Calculated properties

## cubic Bi₃Mn₃O₁₁ (Pn3̄), transition: Curie
r2SCAN+U fit to orders results
MFA Curie temperature from a fit to different magnetic orderings: 527 K
Weiss constant from a fit to ordered spin states: 527 K
spin-wave bandwidth (total-energy mapping method): 143 meV
spin wave stiffness coefficient from exchange constants fitted to spin configurations: 421 meV Å²